Simulation summary

formula  case  theory  remark  result
splitting of W(CH$_{3}$)$_{4}$* into W(CH$_{3}$)$_{3}$* and CH$_{3}$* on the tetragonal WSi$_{2}$(112) surface with silicon as the outermost layer  -  optB88-vdW//rev-vdW-DF2  this method puts whole depositions too far uphill  reaction energy with each species adsorbed separately -1.20 eV
H-terminated Si(100)-(2×1), one H per dimer atom  etch step (*Si)SiF3 + HF(g) + HF(g) → *SiH + HF(g) + SiF4(g) (HF breaking the last Si-Si back bond, with a second HF as the proton's relay; once the site has reacted with 2 HF), 1.18 nm² surface cell  transition-state theory on ωB97M-V//r2SCAN+rVV10  r2SCAN+rVV10 missed its lab check on barriers  log10 of the rate constant (s⁻¹) from the adsorbed state at 25 °C -15.9; log10 of the rate constant (s⁻¹) from the adsorbed state at 250 °C -4.0; log10 of the rate constant (s⁻¹) from the adsorbed state at 600 °C 2.4